First-principles data

RPBE//rev-vdW-DF2 run on the reaction CH3C(CH2)N* → CH3C(CH)N* + H* on Al/Cu-terminated θ-CuAl2(101) (remark: the surface itself rearranges) finished: forward activation barrier from the adsorbed reactant = 1.33 eV
rev-vdW-DF2 run on CH2C(CH2)NCH* → CH2C(CH2)N* + CH* step on the Ni/Si-terminated NiSi(010) slab (bulk axes ordered b < a < c) (remark: this method missed its lab check; the saddle has no imaginary mode on a rigid slab) finished: forward activation barrier from the adsorbed reactant = 1.15 eV